Formula; Space group; Case; Functional; Computed gap at face [eV]
GdP5; No. 11; (010) facet, half a layer of GdP termination above P; r2SCAN; 0.27